Simulation summary

formula; space group; method; remark; result
CSn4; I41/amd; PET-OMAD-S (machine-learned potential); -; mean atomic volume 26 Å3/atom
NaHfPO5; #15; HSE; doubtful: two programs disagree under PBEsol; "c lattice constant 7.443 Å; avg. NN distance at the Hf site (6 neighbors) 2.069 Å"
Ba2SrZr3O9; #35; GGA-PBEsol; -; formation enthalpy -3.4 eV per atom
Sn2Pt2S3Se5; #6; r2SCAN+rVV10; -; 50th-percentile optical transition energy 3.274 eV